## melt-quenched amorphous As0.3Sb0.24Te0.26Se0.2
r2SCAN+rVV10 results
remark: a learned potential made the glass
electronic dielectric constant: 15.1
static dielectric constant: 33.3

## melt-quenched amorphous AlSiOxNy (Al:Si = 71:29, O:N = 82:18)
r2SCAN with HSE06's shift results
remark: a learned potential made the glass
calculated Tauc gap: 5.497 eV
refractive index at 633 nm: 1.709